reaction MoH2Cp2* → MoHCp2* + H* on Mo(110) precovered with 4.6 NH per nm², lateral cell area: 1.75 nm² | r2SCAN+rVV10//rev-vdW-DF2 (remark: the same calculation in rev-vdW-DF2 missed its lab check on clean surfaces' barriers) | activation barrier from the adsorbed reactant: 0.20 eV | energy of the transition state relative to the gas-phase reactant: -4.00 eV
reaction HCOOH* → HCO* + OH* on Ru(10-15) precovered with 0.6 cymene per nm², 1.69 nm² cell, cymene: p-cymene | optB88-vdW//rev-vdW-DF2 (remark: the same calculation in rev-vdW-DF2 missed its lab check on clean surfaces' barriers; an adsorbed state may be short-lived; the search may have missed a lower arrangement of the layer) | activation barrier from the adsorbed reactant: 0.39 eV